ZrSnPtS6 (P3m1), applied [1-100]–[0001] shear of +1.5% | rev-vdW-DF2 | energy difference ΔE with respect to the unstrained lattice: 0.192 meV atom⁻¹ | stress in shear: 0.191 GPa
Co2AlSi (Immm) | HSE12s | DOS within ~0.4 eV of E_F: 0.282 states/eV per atom | spin polarization near the Fermi level: -30.40 % | largest local magnetic moment (spin contribution): 1.175 Bohr magnetons
fcc lanthanum | PET-OMAD-S (machine-learned potential) | K_0: 28 GPa; vs expt.: bulk modulus 24.8 GPa (fcc)
InGa5P3As3 (P3m1) | vdW-DF3-opt2 (remark: doubtful: the gap is so narrow that the bands may be crossed or inverted) | calculated energy gap: 0.13 eV